cubic Fe₁₅Rh (Pm3̄m, no. 221) / DFT-r2SCAN / interband ε2 (0.5 eV) 36 / interband ε2 (0.75 eV) 23 / interband ε2 (1 eV) 19 / interband ε2 (1.25 eV) 20 / interband ε2 (1.5 eV) 21 / interband ε2 (2 eV) 19
orthorhombic SbSBr (Pnma, no. 62) / r2SCAN+rVV10 / mean Bader basin volume (Sb) 21.7 Å³ / mean Bader basin volume (S) 25.5 Å³ / mean Bader basin volume (Br) 33.2 Å³
orthorhombic ZrTa₂Sn (Cmcm, no. 63) / DFT-r2SCAN / interband ε2 (0.5 eV) 53 / interband ε2 (0.75 eV) 40 / interband ε2 (1 eV) 26 / interband ε2 (1.25 eV) 23 / interband ε2 (1.5 eV) 27 / interband ε2 (2 eV) 21
orthorhombic KCuPdO₂ (Imma, no. 74) / DFT-r2SCAN / distance to the next valence band 0.14 eV